amorphous InGaZnO4, O atom (bonded to 2 In and 1 Ga at 1.86 to 2.14 Å), defect-free, quenched sample 1 / HSE06 on r2SCAN geometries (remark: such values missed their lab check; a learned potential made the glass; the sign means little, as η is near 1) / ¹⁷O QCC (C_Q): 3.85 MHz